monoclinic NbRuTe6W [P21] by r2SCAN+rVV10 => density 7.86 g/cm³, energy above competing phases 37 meV/atom, cohesive energy 4.42 eV/atom, states at Fermi level 0.26 per eV per atom
orthorhombic F7FeGe [Pnna] by r2SCAN+U+rVV10 => volume 13.2 Å³ per atom